Calculated properties

formula & space group & system & method & result \\
\hline
TiTaMoB6 & P-6m2 & - & DFT-r2SCAN & formation energy from the elements -0.71 eV atom⁻¹ \\
Mg$_{3}$B$_{4}$O$_{9}$ & No. 15 & compare: mixture & DFT (LDA) & V$_{0}$ (LDA) 9.37 Å³/atom; LDA formation energy -2.849 eV atom⁻¹ \\
Cs$_{2}$AgCrBr$_{6}$ & No. 225 & - & r²SCAN+U & modulus of elasticity in shear 12 GPa; Young's modulus of elasticity 32 GPa \\
CeIr$_{2}$BeSi & No. 129 & - & DFT-PBE & mass density 11.45 g/cm³; decomposition energy ΔE$_{d}$ (compound minus competing phases) 6 meV atom⁻¹; cohesive energy per atom 6.31 eV atom⁻¹; density of states at the Fermi energy 1.00 per eV per atom \\